Computed values

HSE06 predicts that Al on Hf's site next to Sn on Hf's site in monoclinic HfO2 (P21/c) (charge 0, spin 1/2, about C1 symmetry, nucleus: O with 1 Sn at 2.04 Å and 2 Hf at 2.07 to 2.17 Å, 2.77 Å from the atom with the most spin) (remark: a lower, rearranged state exists) has an a_iso(¹⁷O) of -5.91 MHz, a ¹⁷O dipolar hyperfine coupling T (A∥ = a_iso + 2T) of -5.65 MHz, an electric quadrupole interaction constant eQV_zz/h of O-17 of -4.11 MHz, a η of 0.52, a net spin within the atom's Voronoi cell of 0.029 electrons and a s-orbital spin population in the atom's PAW sphere of 0.001 electrons.
DD-PBE0 on HSE06 geometries predicts that Ca on Zr's site next to a vacancy of O in monoclinic ZrO2 (P21/c) (charge -1, spin 1/2, on the O site with 3 Zr at a mean 2.09 Å, about C1 symmetry, nucleus: O with 3 Zr at 2.09 to 2.26 Å and 1 Ca at 2.34 Å, 4.54 Å from the atom with the most spin) has an a_iso(¹⁷O) of -4.34 MHz, a ¹⁷O dipolar hyperfine coupling T (A∥ = a_iso + 2T) of -2.99 MHz, an electric quadrupole interaction constant eQV_zz/h of O-17 of 1.82 MHz and a net spin within the atom's Voronoi cell of 0.037 electrons.
r²SCAN on HSE06 geometries predicts that a Tc atom occupying a Mg lattice site (Tc_{Mg}) in periclase (magnesium monoxide) (charge +2, spin 3/2, about Oh symmetry, nucleus: O with 1 Tc at 2.02 Å and 5 Mg at 2.15 to 2.24 Å, 2.02 Å from the atom with the most spin, mean of 6 alike) (remark: in a test radical the isotropic part was over 25% off the all-electron value) has an a_iso(¹⁷O) of -4.59 MHz and a ¹⁷O dipolar hyperfine coupling T (A∥ = a_iso + 2T) of 2.92 MHz.
r²SCAN on HSE06 geometries gives an Al–N defect pair (Al_{Y}–N_{O}) in bixbyite yttrium(III) oxide (charge 0, spin 1/2, on the Y site with 6 O at a mean 2.28 Å, about C1 symmetry, nucleus: O with 4 Y at 2.23 to 2.34 Å, 3.14 Å from the atom with the most spin) (remark: in a test radical the isotropic part was over 25% off the all-electron value) an a_iso(¹⁷O) of -7.63 MHz and a ¹⁷O dipolar hyperfine coupling T (A∥ = a_iso + 2T) of -3.76 MHz.
DD-PBE0 on HSE06 geometries predicts that a Rh atom occupying a Ga lattice site (Rh_{Ga}) in monoclinic gallia (charge +2, spin 1, on the Ga site with 6 O at a mean 2.00 Å, about Cs symmetry, nucleus: O with 3 Ga at 1.92 to 2.10 Å and 1 Rh at 2.01 Å, 2.01 Å from the atom with the most spin, mean of 2 alike) has an a_iso(¹⁷O) of 0.34 MHz, a ¹⁷O dipolar hyperfine coupling T (A∥ = a_iso + 2T) of -2.68 MHz, an electric quadrupole interaction constant eQV_zz/h of O-17 of -4.06 MHz and a net spin within the atom's Voronoi cell of 0.011 electrons.
r²SCAN on HSE06 geometries predicts that an Al–Y defect pair (Al_{Zr}–Y_{Hf}) in HfZrO4 (hafnium zirconate) (Pc) (polar orthorhombic phase, Hf and Zr in alternate (001) planes, charge -1, spin 1/2, about C1 symmetry, nucleus: O with 1 Al at 1.92 Å, 1 Zr at 2.40 Å and 1 Y at 2.43 Å, with the most spin) (remark: this charge is never the stable one; in a test radical the isotropic part was over 25% off the all-electron value) has an a_iso(¹⁷O) of -93.5 MHz and a ¹⁷O dipolar hyperfine coupling T (A∥ = a_iso + 2T) of -114 MHz.
HSE06 predicts that a Ni atom occupying a Sn lattice site (Ni_{Sn}) in cassiterite (tin(IV) oxide) (charge +1, spin 1/2, about C2v symmetry, nucleus: O with 1 Ni at 1.85 Å and 2 Sn at 2.11 Å, 3.78 Å from the atom with the most spin) has an a_iso(¹⁷O) of 4.88 MHz, a ¹⁷O dipolar hyperfine coupling T (A∥ = a_iso + 2T) of 2.59 MHz, a net spin within the atom's Voronoi cell of -0.009 electrons, a s-orbital spin population in the atom's PAW sphere of -0.001 electrons and an integrated p spin density inside the atomic PAW sphere of -0.007 electrons.
HSE06 predicts that a Co atom occupying a Hf lattice site (Co_{Hf}) in tetragonal HfSiO4 (hafnium(IV) silicate) (I4_1/amd) (charge -3, spin 1, about C2v symmetry, nucleus: O with 1 Si at 1.59 Å, 1 Hf at 2.11 Å and 1 Co at 2.27 Å, 2.27 Å from the atom with the most spin, mean of 2 alike) has an a_iso(¹⁷O) of -11.1 MHz, a ¹⁷O dipolar hyperfine coupling T (A∥ = a_iso + 2T) of -1.26 MHz, an electric quadrupole interaction constant eQV_zz/h of O-17 of -2.82 MHz, a η of 0.44, a net spin within the atom's Voronoi cell of 0.010 electrons and a s-orbital spin population in the atom's PAW sphere of 0.002 electrons.
PBEsol on HSE06 geometries gives a Fe atom occupying a Ge lattice site (Fe_{Ge}) in rutile germanium oxide (P4_2/mnm) (charge 0, spin 1, about D2h symmetry, nucleus: O with 1 Fe at 1.88 Å and 2 Ge at 1.89 Å, 1.88 Å from the atom with the most spin, mean of 2 alike) an a_iso(¹⁷O) of 0.59 MHz, a ¹⁷O dipolar hyperfine coupling T (A∥ = a_iso + 2T) of -4.34 MHz, an electric quadrupole interaction constant eQV_zz/h of O-17 of 7.72 MHz and a net spin within the atom's Voronoi cell of 0.045 electrons.
DD-PBE0 on HSE06 geometries gives N on O's site next to interstitial Na in alpha-quartz SiO2 (P3221) (charge -1, spin 1/2, about C1 symmetry, nucleus: O with 2 Si at 1.59 to 1.76 Å and 1 Na at 2.27 Å, 1.76 Å from the atom with the most spin) (remark: this charge is never the stable one) an a_iso(¹⁷O) of -172 MHz, a ¹⁷O dipolar hyperfine coupling T (A∥ = a_iso + 2T) of -16.5 MHz, an electric quadrupole interaction constant eQV_zz/h of O-17 of -4.87 MHz and a net spin within the atom's Voronoi cell of 0.121 electrons.
HSE06 predicts that Ni on La's site in hexagonal La2O3 (P-3m1) (charge -2, spin 1/2, about C1 symmetry, nucleus: O with 1 Ni at 2.10 Å and 5 La at 2.58 to 2.84 Å, 2.1 Å from the atom with the most spin) has an a_iso(¹⁷O) of -29.4 MHz, a ¹⁷O dipolar hyperfine coupling T (A∥ = a_iso + 2T) of -7.61 MHz, an electric quadrupole interaction constant eQV_zz/h of O-17 of -1.56 MHz, a η of 0.15, a net spin within the atom's Voronoi cell of 0.038 electrons and a s-orbital spin population in the atom's PAW sphere of 0.004 electrons.
r²SCAN on HSE06 geometries gives Ge on Al's site next to Zn on Al's site in alpha-Al2O3 (R-3c) (charge -1, spin 1/2, about C3 symmetry, nucleus: O with 4 Al at 1.83 to 2.00 Å, 4.24 Å from the atom with the most spin, mean of 3 alike) (remark: this charge is never the stable one; in a test radical the isotropic part was over 25% off the all-electron value) an a_iso(¹⁷O) of -7.11 MHz and a ¹⁷O dipolar hyperfine coupling T (A∥ = a_iso + 2T) of -0.85 MHz.
DD-PBE0 on HSE06 geometries gives interstitial N (N_{i}) in wurtzite zinc monoxide (charge 0, spin 1/2, about Cs symmetry, nucleus: O with 1 N at 1.36 Å and 2 Zn at 1.97 Å, 1.36 Å from the atom with the most spin) an a_iso(¹⁷O) of -19.1 MHz, a ¹⁷O dipolar hyperfine coupling T (A∥ = a_iso + 2T) of -34.4 MHz, an electric quadrupole interaction constant eQV_zz/h of O-17 of 11.9 MHz and a net spin within the atom's Voronoi cell of 0.174 electrons.
PBEsol on HSE06 geometries predicts that Mo on Ti's site in rutile TiO2 (P42/mnm) (charge -1, spin 3/2, about D2h symmetry, nucleus: O with 2 Ti at 1.90 to 1.92 Å and 1 Mo at 2.06 Å, 2.06 Å from the atom with the most spin, mean of 4 alike) has an a_iso(¹⁷O) of 2.17 MHz, a ¹⁷O dipolar hyperfine coupling T (A∥ = a_iso + 2T) of 1.15 MHz, an electric quadrupole interaction constant eQV_zz/h of O-17 of 1.35 MHz and a net spin within the atom's Voronoi cell of 0.062 electrons.
HSE06 gives a Re atom occupying a Ti lattice site (Re_{Ti}) in tetragonal strontium titanium oxide (I4/mcm) (charge +2, spin 1/2, about C1 symmetry, nucleus: O with 1 Re at 1.96 Å, 1 Ti at 1.99 Å and 2 Sr at 2.73 to 2.80 Å, 1.96 Å from the atom with the most spin) (remark: some of the distortion may be the host's own) an a_iso(¹⁷O) of -1.79 MHz, a ¹⁷O dipolar hyperfine coupling T (A∥ = a_iso + 2T) of -9.34 MHz, an electric quadrupole interaction constant eQV_zz/h of O-17 of -3.07 MHz, a η of 0.39, a net spin within the atom's Voronoi cell of 0.062 electrons and an integrated p spin density inside the atomic PAW sphere of 0.036 electrons.